PET-OMat-S (machine-learned potential) gives CoIr3Sb4Te4 (space group R3) (+1.2% biaxial strain in the (0001) plane) a cell volume per atom of 22.5 Å³ per atom.

HSEsol predicts that CaMg2Se3 (space group Immm) has a calculated Eg (direct) of 3.133 eV.

rVV10 gives Hf5C (space group R-3m) a lowest ω_opt(Γ) (< 0 if imaginary) of 38.69 cm^-1.

DFT (r2SCAN) gives Ni2AuGa (space group P4/mmm) a ⟨vF⟩ of 2.144 10⁵ m/s.

DFT-PBEsol predicts that Rb2AlH5 (space group P4/mmm) has a calculated Eg (direct) of 2.627 eV.

r2SCAN+D3(BJ)-ATM predicts that Ag2Sb (space group Fm-3m) has a D(E) averaged from about 0.2 eV below to about 0.2 eV above EF of 0.379 states/eV per atom and a ⟨vF⟩ of 9.250 10⁵ m/s.

DFT-PBEsol predicts that Hg2GePbBi4 (space group I-4) has a ΔHf of 0.20 eV/atom.

PET-OMat-S (machine-learned potential) gives Ta2W4Ti (space group R-3m) a ΔHf of -0.05 eV/atom.

DFT (r2SCAN) predicts that CoNi3 (space group R-3m) ((0001) in-plane biaxial strain of +0.8%) has a lowest ω_opt(Γ) (< 0 if imaginary) of 105.8 cm^-1.

SevenNet-l3i5 (machine-learned potential) gives Ti3Ir2PtAl3 (space group P-62m) a ΔHf of -0.93 eV/atom.

DFT-PBEsol gives Sr2LuAsO6 (space group C2/m) a Debye temperature from elastic wave velocities of 404.3 K.

SCAN gives BaPdZn2 (space group R-3m) a calculated band gap of 0.00 eV.

HSE12s predicts that ZrTa3SiGe3Te4 (space group Cm) has a D(E) averaged from about 0.4 eV below to about 0.4 eV above EF of 0.331 states/eV per atom.

DFT (r2SCAN) predicts that BeHgZn2S4 (space group R3m) has a static relative permittivity of 11.1.

vdW-DF predicts that NbAg2 (space group P6/mmm) has a cell volume per atom of 18.3 Å³ per atom.

DFT-PBEsol gives Lu2Mn3NiSn4 (space group C222) a mean distance to the closest neighbouring atom of 2.667 Å, a lattice parameter a of 5.736 Å, a unit-cell parameter b of 11.74 Å, a c of 5.734 Å and a mean distance between the tin site and the 5 closest atoms of 2.595 Å.

DFT-PBEsol gives barium yttrium oxide (space group Fd-3m) ((110) in-plane biaxial strain of +1.5%) a lowest ω_opt(Γ) (< 0 if imaginary) of 103.5 cm^-1, a direction-averaged lattice contribution to the thermal conductivity at 300 K of 7.622 W/(m K) and an average lattice thermal conductivity of the isotopically pure crystal at 300 K of 7.637 W/(m K). Experimentally, unstrained BaY2O4 (orthorhombic, Pnma) has a thermal conductivity of 3.1 W/(m K) (298 K).

MACE-MPA-0 (machine-learned potential) gives Sc6YGaO12 (space group R-3) a lowest ω_opt(Γ) (< 0 if imaginary) of 120.3 cm^-1.

DFT (LDA) predicts that CdZn2S3 (space group P3m1) has a conduction-band effective mass of 0.15 m₀.

DFT-PBEsol predicts that ordered HgS0.5Se0.5 (space group I-42d) has a cell volume per atom of 27.0 Å³ per atom.

rVV10 gives nickel(II) perrhenate (space group P-3m1) ((0001) in-plane biaxial strain of +1%) (remark: without LO-TO splitting) a highest Γ-point phonon frequency of 974 cm^-1.

hybrid DFT (HSE06) predicts that Nb2WB6 (space group R-3m) has a lowest ω_opt(Γ) (< 0 if imaginary) of 108.7 cm^-1.

DFT (r2SCAN) predicts that Cs2SI3ClBr2 (space group Fmm2) has a ΔHf of -1.00 eV/atom.

DFT (r2SCAN) gives Ni2Ge (space group P63/mmc) (-1% biaxial strain in the (0001) plane) a strain along the (0001) plane normal of 0.744 %.